Task: estimate the PBEsol result for CuAlSiSe4 in I-4.
Answer: E_f -0.52 eV/atom

Task: estimate the LDA result for RbCrSe2 in R3m (remark: doubtful: it includes the strain energy of another functional's geometry).
Answer: E_f -0.57 eV/atom

Task: estimate the rev-vdW-DF2 result for Rb3NaI8 in Cm (remark: doubtful: it includes the strain energy of another functional's geometry).
Answer: E_f -1.24 eV/atom

Q: What does r²SCAN give for RuCo2Ag in P3m1?
A: The E_f is 0.32 eV/atom.

Q: What does PET-OMAD-S+D3(BJ) (machine-learned potential) give for AlZn3GaSe6 in R3m?
A: The E_f is -0.58 eV/atom.

Task: estimate the PET-MAD-S 1.6 (machine-learned potential) result for K6PbGeSe6 in Cm.
Answer: E_f -1.14 eV/atom

Task: estimate the r²SCAN result for Zn2GaNO2 in Cmc21.
Answer: E_f -1.29 eV/atom

Q: What does optB88-vdW give for Li4TeSeS4 in C2/m?
A: The E_f is -0.85 eV/atom.

Task: estimate the PET-OMat-S+D3(BJ) (machine-learned potential) result for ordered Na0.5K0.5Br in Fm-3m.
Answer: E_f -1.81 eV/atom

Task: estimate the HSE06 result for SnMoTe4 in P-6m2 (remark: doubtful: it includes the strain energy of another functional's geometry).
Answer: E_f -0.05 eV/atom

Q: What does rev-vdW-DF2 give for POCl in P4/nmm?
A: The E_f is -0.73 eV/atom.

Task: estimate the PBEsol result for PbB2Se4 in I422.
Answer: E_f -0.23 eV/atom

Q: What does r²SCAN give for B4AlSb3As2 in Imm2?
A: The E_f is 0.24 eV/atom.

Q: What does r2SCAN+SOC give for TiTa2Al4 in I4/mmm?
A: The E_f is -0.27 eV/atom.

Task: estimate the r2SCAN+SOC result for TaNb2HfN4 in Pmm2.
Answer: E_f -1.36 eV/atom

Q: What does PET-OMAD-S (machine-learned potential) give for TaNbAg3 in Cmcm?
A: The E_f is 0.22 eV/atom.